Simulation summary

Task: estimate the mBJ result for P incorporated on the O sublattice (P_O) in rhombohedral AlLiC2O6 [#148] (1 in every 24 substituted).
Answer: total spin moment ms of the cell 1 μ_B and largest local spin magnetic moment μ_spin 0.436 μ_B

Q: What does PBEsol give for Hg incorporated on the Ga sublattice (Hg_Ga) in rhombohedral indium gallium zinc oxide (InGaZnO4) [#160] (1 in every 4 substituted) (remark: doubtful)?
A: The total spin moment ms of the cell is 0.906 μ_B.

Q: What does mBJ give for N incorporated on the O sublattice (N_O) (next to 3 In and 1 Mg) in rhombohedral MgGaInO4 [#160] (25% N doping)?
A: The total spin moment ms of the cell is 1 μ_B and the largest local spin magnetic moment μ_spin is 0.786 μ_B.

Q: What does r2SCAN give for P incorporated on the Se sublattice (P_Se) (site 4 of 5) in a sheet of Sn3SSe5 (1 in every 15 substituted) (remark: doubtful: the moment doesn't fit the electron count, so bands are partly filled on this k-mesh)?
A: The total spin moment ms of the cell is 0.778 μ_B and the largest local spin magnetic moment μ_spin is 0.173 μ_B.

Q: What does rSCAN give for Pb incorporated on the Al sublattice (Pb_Al) in rhombohedral AlInMgO4 [#160] (1 in every 4 substituted) (remark: doubtful)?
A: The total spin moment ms of the cell is 0.121 μ_B and the largest local spin magnetic moment μ_spin is 0.025 μ_B.

Q: What does PBE give for Ge substituting for Ga in a sheet of GaSe (1 in 18) (remark: doubtful: the moment doesn't fit the electron count, so bands are partly filled on this k-mesh)?
A: The total spin moment ms of the cell is 0.500 μ_B and the largest local spin magnetic moment μ_spin is 0.050 μ_B.

Task: estimate the PBEsol result for a neutral Si vacancy (site 2 of 2) in SnSi3O8 [Cmmm] (24-atom cell) (remark: doubtful: the cell isn't fully relaxed).
Answer: total spin moment ms of the cell 2.361 μ_B and largest local spin magnetic moment μ_spin 0.538 μ_B

Q: What does LDA give for a neutral Mn vacancy in MnSe [R-3m] (28-atom cell) (remark: doubtful: the moment doesn't fit the electron count, so bands are partly filled on this k-mesh)?
A: The total spin moment ms of the cell is 3.829 μ_B and the largest local spin magnetic moment μ_spin is 4.159 μ_B.

Q: What does PBEsol+D3 give for a neutral Cs vacancy in hexagonal CsMgCl3 [P63/mmc] (30-atom cell) (remark: doubtful: the moment doesn't fit the electron count, so bands are partly filled on this k-mesh)?
A: The total spin moment ms of the cell is 0.739 μ_B and the largest local spin magnetic moment μ_spin is 0.060 μ_B.

Task: estimate the PBE+D3(BJ) result for a neutral B interstitial in AlBP2 [P-4m2] (32-atom cell).
Answer: total spin moment ms of the cell 1 μ_B and largest local spin magnetic moment μ_spin 0.394 μ_B

Task: estimate the WC result for Ag incorporated on the Zn sublattice (Ag_Zn) in rhombohedral zinc germanium dinitride (ZnGeN2) [#160] (14.3% Ag doping).
Answer: total spin moment ms of the cell 0.950 μ_B and largest local spin magnetic moment μ_spin 0.170 μ_B

Q: What does r2SCAN give for a neutral Cd vacancy defect (Vac_Cd) (site 1 of 5) in trigonal Cd5MgSe6 [#156] (supercell of 48 atoms) (remark: doubtful: the moment doesn't fit the electron count, so bands are partly filled on this k-mesh)?
A: The total spin moment ms of the cell is 1.573 μ_B and the largest local spin magnetic moment μ_spin is 0.288 μ_B.